Computed values

According to r2SCAN on HSE06 geometries, the (B_N–B_N) defect complex in hexagonal BN (at the measured lattice, charge +1, spin 1/2, about Cs symmetry, nucleus: B with 1 N at 1.33 Å and 2 B at 1.56 to 1.57 Å, 1.56 Å from the atom with the most spin) has a boron-11 quadrupole coupling constant (QCC) of -4.10 MHz and a Voronoi spin population of the atom of 0.111 electrons.